Calculations on tetragonal Ru2CuAl2 (I4mm) with r2SCAN yield a near-Fermi-level density of states (DOS, window half-width ≈ 0.4 eV) of 0.837 states/eV per atom.
With r2SCAN, we obtain for TiAuGeSi (P4/nmm) (remark: doubtful: two programs disagree under PBEsol) an extinction coefficient at 589 nm of 3.942.
With SCAN, we obtain for trigonal YLuAg2Te4 (P-3m1) (1/1 superlattice) a conduction-band effective mass of 0.55 m₀.
Calculations on trigonal ordered Cd0.5Hg0.5Te (P3m1) (1/1 superlattice) with PBEsol yield a G_VRH of 13.46 GPa, a Young's modulus E in the Hill approximation of 36.43 GPa, a Poisson's ratio from the Hill-averaged bulk and shear moduli of 0.353, a longitudinal sound velocity vl (polycrystalline) of 2.944 km s⁻¹, a polycrystalline shear wave velocity of 1.402 km s⁻¹ and a θD from the mean sound velocity of 144.3 K.
Calculations on scheelite-type BaWO4 (I41/a) with r2SCAN yield an E_form of -2.88 eV per atom. In experiments on it, the formation enthalpy is -2.91 eV/atom (298 K).
Calculations on cubic HfMn4Zn (F-43m) with WC yield a calculated electronic band gap of 0.00 eV.
Calculations on YGaSiGe (P4/mmm) (2 + 2 superlattice) with HSE06 yield an average volume per atom of 18.9 Å³/atom.
With vdW-DF-cx, we obtain for BaSr2TeSe2 (Cc) a calculated electronic band gap of 2.22 eV.
With PBEsol, we obtain for trigonal VMoWSi3C6 (P3m1) (1/1 superlattice) a calculated electronic band gap of 0.00 eV.
With PBEsol, we obtain for tetragonal Mg2RuAg (P4/mmm) a θD from the mean sound velocity of 374.7 K.
With LDA, we obtain for tetragonal Nb2CoIrSi2 (P-4m2) (2/2 superlattice) an E_form of -0.70 eV per atom.
Calculations on tetragonal NiCu3 (I4/mmm) with PBEsol yield a near-Fermi-level density of states (DOS, window half-width ≈ 0.4 eV) of 0.496 states/eV per atom.